HSE06 gives Ni6GeSe2 in P-62m, hexagonal a largest atomic moment of 1.01 μB and a magnetisation of 0.18 T.